Calculations on tetragonal Sc2MgPd (P4/mmm, No. 123) with DFT-r2SCAN yield a field gradient Vzz (Sc) of 0.82 ×10²¹ V/m², a field gradient's asymmetry (Sc) of 0.00, a quadrupole coupling size (Sc) of 4.35 MHz, a highest NQR line (Sc) of 0.933 MHz, a field gradient Vzz (Mg) of 0.53 ×10²¹ V/m² and a field gradient's asymmetry (Mg) of 0.00.
Calculations on orthorhombic Mg3MoN3 (Cmcm, No. 63) with DFT-r2SCAN yield a field gradient Vzz (Mo) of -28.0 ×10²¹ V/m², a field gradient's asymmetry (Mo) of 0.43, a quadrupole coupling size (Mo) of 14.9 MHz and a highest NQR line (Mo) of 4.32 MHz.